## Si-I, complex of substitutional germanium and carbon in an interstitial position (Ge_Si–C_i), charge 0
r2SCAN meta-GGA results
remark: such values missed their lab check; one k-point can split like atoms by about 0.3 eV; the frozen core may make Si's shifts 10 to 20% too large
initial-state Si 2p binding-energy shift from the perfect crystal (one atom 4.0 Å from the defect's centre): 0.20 eV
initial-state Si 2p binding-energy shift from the perfect crystal (mean over 2 atoms 4.5 Å from the defect's centre): -0.10 eV
initial-state Si 2p binding-energy shift from the perfect crystal (mean over 2 atoms 4.8 Å from the defect's centre): -0.21 eV
initial-state Si 2p binding-energy shift from the perfect crystal (one atom 5.5 Å from the defect's centre): 0.17 eV